crystal; space group; case; method; remark; result
cubic AlN; #216; interstitial Li atom at an intrinsic stacking fault (ISF) on (111), charge +1, relative to its lowest site in the bulk on the polar fault's lower-energy side; r2SCAN (VASP); "not checked against measurements; uncertain by about 0.02 eV from the potential step across the fault"; "relative energy of the site coordinated by 3 N, 1.1 Å from the fault centre towards the anion-terminated face 0.759 eV; relative energy of the site coordinated by 3 N, 1.4 Å from the fault centre towards the cation-terminated face 0.508 eV; E_site (3.5 Å from the fault midplane toward the cation face, neighbors: 4 Al + 6 N) 1.565 eV; relative energy of the site coordinated by 4 N, 3.5 Å from the fault centre towards the anion-terminated face 0.507 eV; relative energy of the site coordinated by 4 N, 4.1 Å from the fault centre towards the cation-terminated face 0.001 eV; site energy at 4.1 Å from the fault center toward the anion face, next to 4 Al and 6 N 2.068 eV"
cubic Au; #225; interstitial F atom at an intrinsic stacking fault (ISF) on (111), relative to its lowest site in the bulk; r2SCAN (VASP); not checked against measurements; "E_site at d = 0.0 Å from the fault center (next to 6 Au) -0.020 eV; E_site at d = 0.7 Å from the fault center (next to 4 Au) 0.031 eV; E_site at d = 3.0 Å from the fault center (next to 4 Au) 0.001 eV; E_site at d = 4.2 Å from the fault center (next to 4 Au) 0.002 eV; E_site at d = 11.9 Å from the fault center (next to 6 Au) 0.281 eV"
cubic Cu; #225; Co impurity on the (111) surface, unreconstructed, with the B step (close-packed, with a triangular microfacet), on the vicinal (332) surface with terraces 11.7 Å wide, one Co per 7.6 Å of step, relative to Co in place of a top-layer Cu atom in the terrace's middle; RPBE on rescaled PBEsol geometries; not checked against measurements; "relative energy of the solute on a step-edge Cu lattice site 0.17 eV; substitutional site energy at a surface-layer Cu position at the step bottom -0.13 eV; site energy E_site as an adatom attached to the step edge (bulk reference for the extra host Cu atom) 0.63 eV"
BP; F-43m; C on P's site at the coherent twin boundary on (111), a rotation twin, charge -1, relative to its site in the bulk on the polar fault's lower-energy side; r2SCAN (VASP); "not checked against measurements; uncertain by about 0.005 eV from the potential step across the fault"; "site energy at 1.0 Å from the fault center toward the cation face (hexagonal stacking) 0.080 eV; relative energy of the site in a cubic-stacked layer 1.6 Å from the fault centre towards the anion-terminated face 0.045 eV; segregation energy in a cubic-stacked layer 3.6 Å from the fault centre towards the cation face 0.007 eV; relative energy of the site in a cubic-stacked layer 4.3 Å from the fault centre towards the anion-terminated face 0.043 eV; relative energy of the site in a cubic-stacked layer 6.9 Å from the fault centre towards the anion-terminated face 0.044 eV"
cubic InAs; #216; Mn_In at the (111) intrinsic stacking fault, charge -1, relative to its site in the bulk on the polar fault's lower-energy side; HSE06 on r2SCAN geometries (VASP); "not checked against measurements; uncertain by about 0.005 eV from the potential step across the fault"; "site energy at 0.4 Å from the fault center toward the cation face (hexagonal stacking) 0.010 eV; relative energy of the site in a hexagonally stacked layer 3.1 Å from the fault centre towards the anion-terminated face -0.004 eV"
cubic Ag; #225; substitutional Sc solute on the Ag site at a coherent (111) twin boundary, relative to its site in the bulk; r2SCAN (VASP); not checked against measurements; "site energy at 0.0 Å from the fault center (hexagonal stacking) 0.003 eV; E_seg (cubic stacking, 2.4 Å from the fault midplane) -0.004 eV; E_seg (cubic stacking, 4.8 Å from the fault midplane) 0.000 eV"
Al3Sc; Pm-3m; Ge on Sc's site at the antiphase boundary on (111), with a shift of 1/2[1-10], relative to its site in the bulk; RPBE on rescaled r2SCAN geometries (VASP); "not checked against measurements; the reference site may not be converged"; "relative energy of the site adjacent to 11 Al and 1 Sc atoms at a distance of 1.2 Å from the middle of the fault -0.866 eV; E_site at d = 3.5 Å from the fault center (next to 12 Al) -0.317 eV"
cubic Mo; #229; Pb impurity on the (110) surface, unreconstructed, with the step along [1-11], on the vicinal (5 4 -1) surface with terraces 11.5 Å wide, one Pb per 8.1 Å of step, relative to Pb in place of a top-layer Mo atom in the terrace's middle; r2SCAN+rVV10 on rescaled PBEsol geometries; not checked against measurements; "relative energy of the solute on a step-edge Mo lattice site -0.32 eV; site energy E_site as an adatom attached to the step edge (bulk reference for the extra host Mo atom) -0.28 eV; site energy as a terrace adatom (extra Mo atom referenced to the bulk) 0.45 eV"